1. BaPbSc4O8 [Pm]: r²SCAN average electron effective mass 1.75 m_e